DFT results

* MgBr2 on In2Se3-oct: r²SCAN+rVV10 interfacial binding energy (E$_{b}$) 10.1 meV/Å², interlayer distance d 3.60 Å, interface dipole -0.0815 eV